Calculated properties

1. BaFePdAs2 (I4/mmm): r²SCAN net moment 0.0 μB/atom
2. SnO (Cmce): r2SCAN+rVV10 net moment 0.0 μB/atom
3. TaTe2Br6 (C2/m): r²SCAN net moment 0.0 μB/atom
4. Cu2MgMn3O8 (R-3m): GGA-PBE net moment 0.0 μB/atom; vs measured: CuMg0.5Mn1.5O4 (alloy, spinel, Fd-3m): saturation moment per atom 0.489 μB (4.2 K, treated at 900 C in O2, cooled very slowly)
5. cubic BaPo (F-43m): HSEsol net moment 0.0 μB/atom
6. MgMnSiO4 olivine: r2SCAN+U net moment 0.0 μB/atom
7. rock-salt CsBr: GGA-PBE net moment 0.0 μB/atom
8. monoclinic Pb3GeO5 (P21): GGA-PBE net moment 0.0 μB/atom